Simulation summary

formula	symmetry	method	remark	result
Mg2ZrS4	C2/m	r2SCAN meta-GGA	doubtful	electron effective mass m* 0.78 m_0
Al₂CTe	No. 122	optB88-vdW	-	enthalpy of formation -0.31 eV atom⁻¹